Calculated properties

## Nb3Ti2Mo2 (R-3m)
PET-OMat-S (machine-learned potential) results
bulk modulus: 163 GPa

## Rh3Pt4 intermetallic (#71), at a pressure of 8 GPa
PBEsol results
volume: 14.0 Å³ per atom